DFT results

formula & symmetry & system & functional & remark & electron effective mass [electron masses] \\
\hline
CdZnSSe & P3m1 & cell parameters taken from HgZnSSe & LDA & - & 0.08 \\
PbZnSeTe & P3m1 & - & mBJ & - & 0.41 \\
ordered Ga$_{0.5}$Al$_{1.5}$O$_3$ & R3 & strained +1.5% in shear between [11$\bar{2}$0] and [1$\bar{1}$00] & GGA-PBEsol & - & 0.38 \\
Mg$_4$As$_2$Se & P$\bar{6}$m2 & - & GGA-PBEsol & - & 0.11 \\
Sr$_2$SnTiO$_6$ & Fm$\bar{3}$m & at a pressure of 5 GPa & GLLB-SC & doubtful & 3.16 \\
sulfur & P3$_2$21 & +1.5% equibiaxial strain in (0001), other strain components zero & PBEsol+D3 & - & 0.50 \\
Cs2ZrBr3I3 & R3m & - & GGA-PBEsol & doubtful & 1.24 \\
ZrSiC$_2$ & P6$_3$mc & - & r²SCAN & - & 0.50 \\
cesium fluoride & - & 2D sheet & LDA & - & 0.79 \\
Tl$_2$SnGeCl$_6$ & Pm & - & r²SCAN & doubtful & 1.17 \\
BaSrHfTiO6 & Cm & +2% uniaxial strain along [001], other dimensions held & GGA-PBE & - & 0.73 \\
BaAlGaO$_3$Cl$_2$ & P$\bar{6}$2c & - & GGA-PBEsol & - & 0.36 \\